When adsorbed SiHF3 on Mo(110) is calculated with detailed balance with unit sticking on r²SCAN+rVV10//rev-vdW-DF2 (remark: the same calculation in rev-vdW-DF2 missed its lab check on binding energies; some starts fell apart, so it may be short-lived), the log10(kd/s⁻¹) for desorption at 200 °C is 12.0, the log10(kd/s⁻¹) for desorption at 300 °C is 12.5 and the log10(kd/s⁻¹) for desorption at 400 °C is 12.7.

When Al(EtCp)I2 adsorbed on Al/Ir-terminated IrAl(110) is calculated with detailed balance with unit sticking on rev-vdW-DF2 (remark: this method missed its lab check on binding energies), the log10(kd/s⁻¹) for desorption at 200 °C is -18.9, the log10(kd/s⁻¹) for desorption at 300 °C is -12.2 and the log10(kd/s⁻¹) for desorption at 400 °C is -7.5.